Calculated properties

* a-TiO$_{2}$ with a surface OH coverage of 4.1 per nm², bis(ethylcyclopentadienyl)ruthenium adsorbed, simulation cell cross-section 1.46 nm²: transition-state theory on optB88-vdW//r²SCAN+rVV10 (remark: not checked against measurements; one patch of a glass that a learned potential made) Arrhenius activation energy of molecular desorption (250 °C) 1.33 eV, log10 of the rate constant of molecular desorption in s⁻¹ (150 °C) 1.7, log10 of the rate constant of molecular desorption in s⁻¹ (250 °C) 4.8, log10 of the rate constant of molecular desorption in s⁻¹ (350 °C) 6.8, log10 of the rate constant of molecular desorption in s⁻¹ (450 °C) 8.3
* Si$_{2}$N$_{2}$O glass, reaction Si-O + NH3 → Si-NH2 + H-O of one molecule with one Si-O bond, after reaction at a single site chosen for low TS energy (bond length 1.63 Å, attacked Si bound to 3 O and 1 N, leaving O bound to 2 Si at 120° to the reacting bond): r²SCAN+rVV10 (remark: a learned potential made the glass; the attacked bond doesn't fully break) distance from the attacked Si to the leaving O 1.91 Å, distance from the attacked Si to the molecule's N 1.71 Å, distance from the molecule's N to the transferred H 2.53 Å, distance from the leaving O to the transferred H 1.00 Å
* amorphous WO$_{3}$ with 4.1 OH/nm² (model of the native oxide on W), reaction RuCpEt(CO)2 → Ru(C5H5)(CO)2* + Et* (RuCpEt(CO)2 = dicarbonyl(cyclopentadienyl)(ethyl)ruthenium), supercell area 1.46 nm², p$_{gas}$ = 10 Pa: transition-state theory on r²SCAN+rVV10 (remark: this method missed its lab check on sticking probabilities; from a constrained structure, not a true saddle; one patch of a glass that a learned potential made; with estimated vibrations) log10 of the prefactor of the reaction from the adsorbed state in s⁻¹ (250 °C) 13.2, log10 of the rate constant of the reaction from the adsorbed state in s⁻¹ (250 °C) 5.1
* β-tungsten monoboride [Cmcm], orientation-averaged, single crystal, diffuse surface scattering (p = 0): r²SCAN+SOC + a Boltzmann size-effect model (remark: not checked against measurements; its bulk resistivity comes from a calculation that missed its lab check) square-wire resistivity at 295 K (5 nm wide) 30.5 μΩ cm, square-wire resistivity at 295 K (10 nm wide) 22.5 μΩ cm, square-wire resistivity at 295 K (20 nm wide) 18.5 μΩ cm, square-wire resistivity at 295 K (50 nm wide) 16.3 μΩ cm
* m-zirconium dioxide, carbon interstitial, charge -1, spin 1/2, about C1 symmetry, nucleus: O with 4 Zr at 2.16 to 2.31 Å, 2.69 Å from the atom with the most spin: PBEsol on HSE06 geometries (remark: this charge is never the stable one) isotropic ¹⁷O hyperfine coupling a -15.8 MHz, axial ¹⁷O hyperfine coupling b (A∥ = a + 2b) -6.13 MHz, quadrupole coupling eQVzz/h of ¹⁷O 0.78 MHz, net spin on the atom (in its Voronoi cell) 0.045 electrons
* amorphous In-Ga-Zn-O (In:Ga:Zn = 1:4:1), O atom (bonded to 2 In and 2 Ga; 2.56 Å from the defect) at an O vacancy holding one H (charge +1; as H on metal; the missing O was bonded to 1 In and 2 Ga; nearest metals Ga at 1.9 Å, In at 2.5 Å, Ga at 2.9 Å, Ga at 2.9 Å and Ga at 3.3 Å): HSE06 on r²SCAN geometries (remark: such values missed their lab check; a learned potential made the glass; the sign means little, as η is near 1) quadrupole coupling C_Q of ¹⁷O -3.03 MHz
* gallium replacing one molybdenum atom 4.6 Å below the tetragonal MoSi$_{2}$(110) surface terminated by molybdenum and silicon: rev-vdW-DF2 height of Ga above the clean surface's top atoms -4.23 Å, displacement of Ga from the lattice site 0.33 Å, distance from Ga to the nearest Si 2.60 Å, distance from Ga to the nearest Mo 2.96 Å, Bader charge of Ga 0.24 e, largest displacement of a host atom 0.26 Å
* B1 yttrium arsenide: r²SCAN + Boltzmann transport with electron-phonon scattering (remark: this method missed its lab check) phonon-limited resistivity at 295 K 38.4 μΩ cm, electron mean free path at 295 K, as ρλ over the phonon-limited resistivity 26.7 nm